Computed values

* Pd3Si4Zr2 in No. 64: r2SCAN meta-GGA absorption of a small sphere in water (400 to 700 nm) 13 μm²/μm³, absorption of a small sphere in water (700 to 1350 nm) 4.9 μm²/μm³
* Cu2ScY in No. 123: r2SCAN meta-GGA absorption of a small sphere in water (400 to 700 nm) 27 μm²/μm³, absorption of a small sphere in water (700 to 1350 nm) 7.7 μm²/μm³
* Rh2ScSn in No. 139: r2SCAN meta-GGA absorption of a small sphere in water (400 to 700 nm) 15 μm²/μm³, absorption of a small sphere in water (700 to 1350 nm) 4.7 μm²/μm³
* CuInIrMg in No. 216: r2SCAN meta-GGA absorption of a small sphere in water (400 to 700 nm) 24 μm²/μm³, absorption of a small sphere in water (700 to 1350 nm) 4.2 μm²/μm³
* Al2CoFe in No. 123: r2SCAN meta-GGA absorption of a small sphere in water (400 to 700 nm) 17 μm²/μm³, absorption of a small sphere in water (700 to 1350 nm) 4.0 μm²/μm³
* La4AuTe2Se in P2/m: r2SCAN+rVV10 absorption of a small sphere in water (400 to 700 nm) 18 μm²/μm³, absorption of a small sphere in water (700 to 1350 nm) 13 μm²/μm³
* beta-As2BaZn2 in No. 139: r2SCAN meta-GGA absorption of a small sphere in water (400 to 700 nm) 4.2 μm²/μm³, absorption of a small sphere in water (700 to 1350 nm) 0.73 μm²/μm³
* Ba3Cu2Si4 in No. 12: r2SCAN meta-GGA absorption of a small sphere in water (400 to 700 nm) 15 μm²/μm³, absorption of a small sphere in water (700 to 1350 nm) 7.8 μm²/μm³
* AlInPt4Y2 in No. 164: r2SCAN meta-GGA absorption of a small sphere in water (400 to 700 nm) 22 μm²/μm³, absorption of a small sphere in water (700 to 1350 nm) 5.4 μm²/μm³
* NiPt4Ta in No. 65: r2SCAN meta-GGA absorption of a small sphere in water (400 to 700 nm) 9.3 μm²/μm³, absorption of a small sphere in water (700 to 1350 nm) 3.4 μm²/μm³
* BSbSc3 in No. 221: r2SCAN meta-GGA absorption of a small sphere in water (400 to 700 nm) 12 μm²/μm³, absorption of a small sphere in water (700 to 1350 nm) 4.9 μm²/μm³
* Al2Au5 in No. 15: r2SCAN meta-GGA absorption of a small sphere in water (400 to 700 nm) 18 μm²/μm³, absorption of a small sphere in water (700 to 1350 nm) 2.6 μm²/μm³
* Ti3SbN in C2/m: r2SCAN meta-GGA absorption of a small sphere in water (400 to 700 nm) 14 μm²/μm³, absorption of a small sphere in water (700 to 1350 nm) 4.4 μm²/μm³
* CCo2Pr2Si in No. 71: r2SCAN meta-GGA absorption of a small sphere in water (400 to 700 nm) 20 μm²/μm³, absorption of a small sphere in water (700 to 1350 nm) 4.8 μm²/μm³
* PdPt2Sc5 in No. 55: r2SCAN meta-GGA absorption of a small sphere in water (400 to 700 nm) 20 μm²/μm³, absorption of a small sphere in water (700 to 1350 nm) 5.8 μm²/μm³
* Sc2NbRu5B2 in P4/mbm: r2SCAN meta-GGA absorption of a small sphere in water (400 to 700 nm) 7.9 μm²/μm³, absorption of a small sphere in water (700 to 1350 nm) 6.2 μm²/μm³
* Hf4In2BN in P-3m1: r2SCAN meta-GGA absorption of a small sphere in water (400 to 700 nm) 15 μm²/μm³, absorption of a small sphere in water (700 to 1350 nm) 4.6 μm²/μm³
* Ir3Mg2Ta2 in No. 166: r2SCAN meta-GGA absorption of a small sphere in water (400 to 700 nm) 10 μm²/μm³, absorption of a small sphere in water (700 to 1350 nm) 5.5 μm²/μm³
* Al2Ca2Zn in No. 71: r2SCAN meta-GGA absorption of a small sphere in water (400 to 700 nm) 18 μm²/μm³, absorption of a small sphere in water (700 to 1350 nm) 3.9 μm²/μm³
* Ni2SnTe3 in No. 164: r2SCAN+rVV10 absorption of a small sphere in water (400 to 700 nm) 17 μm²/μm³, absorption of a small sphere in water (700 to 1350 nm) 4.4 μm²/μm³
* VMo3P2 in Immm: r2SCAN meta-GGA absorption of a small sphere in water (400 to 700 nm) 10 μm²/μm³, absorption of a small sphere in water (700 to 1350 nm) 3.6 μm²/μm³
* FeNi2 in Cmcm: r2SCAN meta-GGA absorption of a small sphere in water (400 to 700 nm) 12 μm²/μm³, absorption of a small sphere in water (700 to 1350 nm) 4.8 μm²/μm³
* Zn2Ga6Sn in C2/m: r2SCAN meta-GGA absorption of a small sphere in water (400 to 700 nm) 5.0 μm²/μm³, absorption of a small sphere in water (700 to 1350 nm) 1.5 μm²/μm³
* AuBa4Pd in No. 123: r2SCAN meta-GGA absorption of a small sphere in water (400 to 700 nm) 35 μm²/μm³, absorption of a small sphere in water (700 to 1350 nm) 7.1 μm²/μm³